Compound; Symmetry; Theory; Real part ε1 of the complex permittivity for 633 nm light; Imaginary permittivity ε″ at 633 nm
Pt6AgSb; Fm-3m; DFT (r2SCAN); -1.3; 26
FeNi3; #59; DFT (r2SCAN); -5.8; 39
Pd8Si2P; #12; DFT (r2SCAN); 0.49; 20
Y6SbAs3Se2; #12; r2SCAN+rVV10; 6.4; 4.5
SrRhSb; #14; r2SCAN+rVV10; 0.65; 16
Pd8GeAs2; #12; DFT (r2SCAN); -3.6; 19
Au2P3; C2/m; DFT (r2SCAN); 18; 13
La4MgIn12; #229; DFT (r2SCAN); -14; 19
EuCu4P3; #123; DFT (r2SCAN); 6.4; 9.1
Mo2Ni6Rh; #12; DFT (r2SCAN); 0.05; 53
Hf4NiGe4; #12; DFT (r2SCAN); 5.2; 20
Y3TiNi8; R3m; DFT (r2SCAN); -11; 23